| Compound | Symmetry | System | Theory | Result |
|---|---|---|---|---|
| Te<sub>2</sub>O<sub>3</sub>F<sub>2</sub> | P-1 | biaxially strained by +1% in the (001) plane | r2SCAN+D3(BJ) | longest distance from O to its first shell of neighbours 2.129 Å; strain normal to the (001) plane -0.355 % |
| Ta<sub>6</sub>O | C2/m | under 10 GPa pressure | r2SCAN meta-GGA | longest distance from O to its first shell of neighbours 2.228 Å; change in volume -3.956 % |
| CaV<sub>2</sub>O<sub>6</sub> | C2/m | - | r2SCAN meta-GGA | longest distance from O to its first shell of neighbours 1.985 Å |
| Ba2SrO3 | Cmcm | at 3 GPa | r2SCAN meta-GGA | longest distance from O to its first shell of neighbours 2.770 Å; change in volume -3.505 % |
| NiSbO<sub>2</sub> | C222<sub>1</sub> | ε_[100] = +1%, uniaxial | r2SCAN meta-GGA | longest distance from O to its first shell of neighbours 2.273 Å; mean transverse strain -0.372 % |
| monoclinic HfO2 | P21/c | -3.6% uniaxial strain along [100] | r2SCAN meta-GGA | longest distance from O to its first shell of neighbours 2.225 Å; mean transverse strain 0.832 % |
| InNbO<sub>4</sub> | Pnc2 | biaxially strained by -1.2% in the (001) plane | r2SCAN meta-GGA | longest distance from O to its first shell of neighbours 2.198 Å; strain normal to the (001) plane 1.351 % |
| Ba2Er2O5 | C2/m | +2.25% biaxial strain in the (010) plane | GGA-PBEsol | longest distance from O to its first shell of neighbours 3.098 Å; strain normal to the (010) plane -2.455 % |
| Ag2ZnSiO4 | Pc | +0.5% uniaxial strain along [001] | HSE06 hybrid DFT | longest distance from O to its first shell of neighbours 1.642 Å; mean transverse strain -0.198 % |
| W<sub>2</sub>InGaO<sub>8</sub> | Imm2 | under 4.5 GPa pressure | r2SCAN meta-GGA | longest distance from O to its first shell of neighbours 2.168 Å; change in volume -1.940 % |
| beta-ZnMoO<sub>4</sub> | - | ε_[001] = +3%, uniaxial | HSE06 hybrid DFT | longest distance from O to its first shell of neighbours 2.176 Å; mean transverse strain -1.167 % |
| post-perovskite MgGeO<sub>3</sub> | - | biaxially strained by +0.5% in the (100) plane | r2SCAN meta-GGA | longest distance from O to its first shell of neighbours 2.032 Å; strain normal to the (100) plane -0.108 % |